* dimerized Si0.5Ge0.5(100) (2×1) with one Cl adsorbed on every dimer atom, recoil ejection of GeCl from the surface, kick 50° from the outward normal at a random open azimuth to the group GeCl as a whole, which has 2 Ge-Ge and 1 Ge-Si bonds to the surface and whose Ge lies 2.05 Å below the highest atom, 1.22 nm² cell at 0 K, one trajectory after a recoil of 8.153 eV: r2SCAN molecular dynamics GeCl kinetic energy perpendicular to the surface at 216.6 fs 1.12 eV, GeCl kinetic energy perpendicular to the surface at 254.24 fs 0.94 eV, GeCl kinetic energy perpendicular to the surface at 293.99 fs 0.66 eV, GeCl kinetic energy perpendicular to the surface at 345.49 fs 0.44 eV, GeCl kinetic energy perpendicular to the surface at 405.11 fs 0.39 eV